r2SCAN gives Co3NiAg2Al15 (Cm) (remark: doubtful: it includes the strain energy of another functional's geometry) a formation energy referenced to the R3m phases of CoNiAl5 and CoAgAl5 of 14.95 meV per atom.